Compound & Space group & Case & Functional & Remark & Result \\
\hline
PtNi10Co12B6 & Fm-3m, no. 225 & - & DFT-r2SCAN & - & net magnetization 0.78 μB/atom \\
SnSrN2 & R-3m, no. 166 & - & r2SCAN+rVV10 & - & volume 14.3 Å³/atom \\
Sc2Fe3Si3 & Im-3m & - & DFT-r2SCAN & - & theoretical density 4.56 g/cm³; decomposition energy (negative if stable) 215 meV atom⁻¹; cohesive energy 4.87 eV/atom; density of states at the Fermi level 0.52 per eV per atom \\
ordered AgZr0.5Ti0.5NS & Pm, no. 6 & - & r2SCANh & - & volume 16.2 Å³/atom \\
B2O2S & I41 & - & DFT-r2SCAN & - & net magnetization 0.00 μB/atom \\
Be4Fe8Re2WSi & P4/mmm, no. 123 & - & DFT-r2SCAN & - & net magnetization 0.00 μB/atom \\
Mn3MgGe2 & P4mm, no. 99 & - & DFT-r2SCAN & - & shear modulus G 42 GPa; Young's modulus of elasticity 103 GPa \\
ReLi2Cl6 & P-31m, no. 162 & - & DFT-r2SCAN & - & E_form -1.37 eV/atom \\
chalcopyrite CdGeAs2 & - & - & AFQMC on cohesion (against r2SCAN+rVV10) & - & ΔE_coh (AFQMC − DFT) -0.13 eV/atom \\
VGaSi2 & Immm & - & DFT-r2SCAN & - & net magnetization 0.00 μB/atom \\
Co12Mn2P7 & P-6, no. 174 & - & DFT-r2SCAN & - & shear modulus G 102 GPa; Young's modulus of elasticity 265 GPa \\
(010) TiBaS3 surface & Cmc21, no. 36 & - & DFT-r2SCAN & - & ionization potential 4.45 eV \\
ScNaGe2S6 & C2/c, no. 15 & - & G0W0 with the Bethe-Salpeter equation (from r2SCAN) & - & calculated optical band gap (G0W0-BSE) 2.76 eV; G0W0-BSE energy of the first direct exciton 2.76 eV; calculated exciton binding energy Eb accounted for in the optical band gap 0.26 eV \\
Cu2Co3Pr & P6/mmm, no. 191 & double counting: fixed, kelvin: 600 & PBEsol+DMFT at 600 K with a fixed double counting & 4f levels left out; 4f moments left out & DMFT magnetic-ion character of the band-edge states (lesser of the two edge values, 0 if there is no gap or a broad band defines it) 0.00 %; site-averaged persistent magnetic moment μ_Co in DMFT 0.90 μB \\
(331) InFeRh2 surface & Fm-3m, no. 225 & - & DFT-r2SCAN & - & WF 4.35 eV \\
Ti2MnTe4 & P-3m1, no. 164 & - & r2SCAN+rVV10 & - & calculated Eg 0.00 eV \\